| formula | symmetry | case | method | remark | lowest optical phonon frequency at Γ (imaginary shown as negative) [1/cm] |
|---|---|---|---|---|---|
| Ga4BP5 | R3m | - | PET-OMat-S (machine-learned potential) | - | 60.05 |
| TiVIr6 | P-6m2 | - | SevenNet-0 (machine-learned potential) | - | 41.13 |
| Mn2CoNi9 | P4/mmm | - | MEAM (force field) | - | 102.6 |
| potassium oxide | R-3m | - | MACE-MPA-0+D3(BJ) (machine-learned potential) | - | 65.20 |
| Mn4Pt5 | I4/mmm | - | PET-OMat-S (machine-learned potential) | not the ground state | 48.99 |
| C10H4Br4N2 | Cc | - | PET-MAD-S 1.6+D3(BJ) (machine-learned potential) | - | 30.45 |
| Y3Tl | Pm-3m | +0.75% biaxial strain in the (111) plane | HSE06 | - | 76.51 |
| Ta2SiSeTe | P3m1 | - | rev-vdW-DF2 | - | 86.16 |
| Hf2Al2C | R-3m | - | r2SCAN | - | 101.1 |
| HfFe2Pd9 | P4/mmm | - | PET-OMat-S (machine-learned potential) | - | 72.77 |
| Cu4Rh2NiAl7 | C2/m | - | PBEsol | - | 88.18 |
| BaVMnP2 | I-4m2 | - | r2SCAN | doubtful: the cells may be in different spin or electronic states, so their differences needn't come from the stated change | 81.78 |